PET-MAD (a learned potential) run on a Σ5(310) grain boundary in Mo with S in hole 1 finished: segregation energy per defect = -2.58 eV, GB excess volume = 0.748 angstrom
r2SCAN (our DFT code, on a learned potential's structure) run on (10-12) ruthenium grain boundary containing a substitutional sulfur impurity at its compact site finished: area-specific resistance (ASR) = 0.5622 fΩ m²
HSE06 (VASP, on relaxed structures, arrangements: 3) run on As migrating along the Si⁰–Si³⁺–O path at the Si(001)/SiO2 interface (model A, entry 2, Si–Si distance 2.33 Å, Si–O–Si angle 124°) under -1.2% strain finished: formation energy with the atom's chemical potential taken in crystalline Si = 1.93 eV, reaction energy ΔE for the diffusion step = 2.01 eV
PET-MAD (a learned potential) run on (10-12) grain boundary in Ru with C at interstitial site 3 and a vacancy at the compressed site finished: segregation energy per defect = -0.849 eV, grain boundary energy per unit area = 1.26 J/m2, GB excess volume = 0.782 angstrom
PET-MAD (a learned potential) run on C hopping along Si¹⁺-Si³⁺-NH(for O) at a Si(001)/SiO2 interface, model A (entry 48: Si-Si 2.38 Å, Si-O-Si 147°) finished: reaction energy ΔE for the diffusion step = 2.92 eV, migration barrier = 3.45 eV
r2SCAN (VASP) run on monolayer Zn/Ru(0001) surface with adsorbed oxygen finished: O adsorption energy at 1/4 ML coverage = -2.03 eV, adsorption energy E_ads of the O added between 1/4 and 1/2 ML = -1.56 eV, differential O adsorption energy from 1/2 to 1 ML = 0.445 eV, ΔWF at 1/4 ML coverage = 0.72 eV, ν(O–surface) at 1/4 ML coverage = 417 cm⁻¹
PET-MAD (a learned potential) run on O hopping along O-Si⁴⁺-O at a Si(111)/SiO2 interface, model E (around 21: Si-O-Si 139° and 124°) at -1.5% strain with charge +1 finished: reaction energy ΔE for the diffusion step = -0.272 eV, migration barrier = 0.377 eV
PET-MAD (a learned potential) run on Si(001)/SiO2 interface (model A, +5.2% strain) with Pb hopping along the O–Si⁴⁺–O segment around site 8 (Si–O–Si bond angles: 134°, 125°) finished: formation energy with the atom's chemical potential taken in crystalline Si = 2.40 eV, reaction energy ΔE for the diffusion step = -0.540 eV
CCSD(T) at the basis limit run on Cl3Si–Cl bond insertion by SiF2 finished: E_bind of the complex = 7.90 kJ/mol, ΔE‡ for insertion = 75.25 kJ/mol, E(products) − E(reactants) = -132.98 kJ/mol
PET-MAD (a learned potential, unrelaxed) run on Ga_Si defect coordinated to 1 Ti and 4 Si at site 4 in plane 2 of Si/a-Ti0.50Si0.50 junction sample 15 finished: segregation energy with respect to a bulk site = -0.305 eV
PET-MAD (a learned potential) run on Mo Σ3(111) GB + O (interstitial, site 2) finished: segregation energy per defect = -2.37 eV, GB excess volume = 0.387 angstrom
r2SCAN (VASP, on a learned potential's structure, coarse mesh) run on Cu grain boundary (Σ3, twist, (110) plane) finished: grain boundary energy per unit area = 0.893 J/m2
PET-MAD (a learned potential) run on P-doped Mo Σ5(310) GB (tight-site substitution) finished: segregation energy per defect = -2.08 eV, GB excess volume = 0.772 angstrom
PET-MAD (a learned potential) run on Ru (10-11) grain boundary with C at interstitial site 2 and substitutional O at the tight site finished: segregation energy per defect = -0.843 eV, grain boundary energy per unit area = -1.65 J/m2, GB excess volume = 1.31 angstrom
PET-MAD (a learned potential) run on S hopping along Si³⁺-O-Si³⁺ at a Si(110)/SiO2 interface, model C (across 24: Si-O-Si 141°) finished: reaction energy ΔE for the diffusion step = 0.428 eV, migration barrier = 0.511 eV
r2SCAN (our DFT code, on a learned potential's structure) run on a Σ13(510) grain boundary in W with B in hole 1 and its roomy atom taken out finished: area-specific resistance (ASR) = 2.022 fΩ m²
a tunnelling model on r2SCAN (VASP, relaxed) run on S substituting for Si in plane 4 (site 8, 4 Si neighbors) at the a-Ti0.50Si0.50/Si interface, wide sample 9 finished: log10 of the specific contact resistance in Ω cm² = -9.43
LDA (SIESTA, on a learned potential's structure, single-ζ) run on Ru (20-23) grain boundary (structure 2) finished: area-specific resistance (ASR) = 0.6728 fΩ m²
r2SCAN (our DFT code, on a learned potential's structure, coarse mesh) run on Rh Σ7(123) GB + H_i (site 1) + S_i (site 3) + H_Rh (loose site) + P_Rh (tight site) finished: segregation energy per defect = -0.914 eV, grain boundary energy per unit area = -0.809 J/m2
a tunnelling model on r2SCAN (VASP, relaxed, spin orbit: False) run on wide model 6 of the a-Ti0.50(Si,Ge)0.50/Si0.5Ge0.5 interface with In_Ge in plane 4 (site 5, first shell of 3 Ge and 1 Si) finished: log10 of the specific contact resistance in Ω cm² = -9.30
PET-MAD (a learned potential) run on atomic oxygen on an Ac monolayer on Pb/Ac(111) at a strain of -4.8% finished: O adsorption energy at 1/4 ML coverage = -6.66 eV, adsorption energy E_ads of the O added between 1/4 and 1/2 ML = -6.42 eV, differential O adsorption energy from 1/2 to 1 ML = -6.71 eV, ν(O–surface) at 1/4 ML coverage = 285 cm⁻¹
r2SCAN (CP2K, relaxed) run on lithium hopping along the O-Si⁴⁺-O unit at site 21, with Si-O-Si bond angles of 150° and 141°, at the -1.5%-strained SiO2/Si(001) interface (model B, net charge +1) finished: reaction energy ΔE for the diffusion step = -0.592 eV, migration barrier = 0.0118 eV
kinetic Monte Carlo on PET-MAD (a learned potential) run on O-covered Ir(111) prepared by dosing 30 L of O2 at 300 K finished: θ_O = 0.67 ML
PET-MAD (a learned potential) run on atomic oxygen on an Ag monolayer on Rh/Ag(111) at a strain of +1% finished: O adsorption energy at 1/4 ML coverage = -1.37 eV, adsorption energy E_ads of the O added between 1/4 and 1/2 ML = -0.386 eV, differential O adsorption energy from 1/2 to 1 ML = 0.7 eV, ν(O–surface) at 1/4 ML coverage = 386 cm⁻¹